* Mg4Mn4SiGe3 [I4mm]: GGA-PBEsol mixing enthalpy with respect to P4/nmm MgMnSi and P4/nmm MgMnGe 1.243 meV/atom, ν_H 0.257, longitudinal wave velocity of the polycrystalline aggregate 5.771 km/s, polycrystalline transverse sound velocity 3.299 km/s, Debye temperature Θ_D from the average sound velocity 436.8 K
* Mg2Mn2SiGe [Imma]: DFT-LDA (remark: not the ground state; doubtful: it includes the strain energy of another functional's geometry) mixing enthalpy with respect to P4/nmm MgMnSi and P4/nmm MgMnGe 28.73 meV/atom